First-principles data

- CaEuAuN (No. 63): DFT (r2SCAN) sizes of spin moments (with spin-orbit coupling, Eu) 6.47 μB, net spin moment (with spin-orbit coupling) 6.87 μB per formula unit
- TlY2PuO8 (No. 65): r2SCAN shifted to the HSE06 gap refractive index at long wavelengths 2.21, electronic permittivity 4.88, refractive index at 589 nm 2.33, birefringence at long wavelengths 0.157, birefringence at 589 nm 0.188, Abbe number 11